Simulation summary

- SnO, ultrathin sheet: MS2 electron affinity χ 2.6 eV
- ZnMg3O4 [Pm-3m], at 5 GPa: GGA-PBEsol volume per atom 9 Å³ per atom